DFT results

## potassium hexachloroniobate(V) (KNbCl<sub>6</sub>) in F-43m
SevenNet-l3i5+D3(BJ) (machine-learned potential) results
V/N: 30 A^3/atom

## GaAuS<sub>2</sub> in P3m1
PBE+D3(BJ) results
V/N: 22 A^3/atom